First-principles data

Task: estimate the optPBE-vdW result for PdIr4Ta5 [P4/mmm].
Answer: formation energy per atom -0.54 eV/atom

Task: estimate the r2SCAN result for BaTi4O9 [Pmmn].
Answer: formation energy per atom -3.41 eV/atom

Q: What does LDA give for NbTiHfGe [P4mm]?
A: The formation energy per atom is -0.41 eV/atom.

Q: What does AM05 give for Pb2SnHg2Te5 [R3m] (remark: doubtful: it includes the strain energy of another functional's geometry)?
A: The formation energy per atom is -0.25 eV/atom.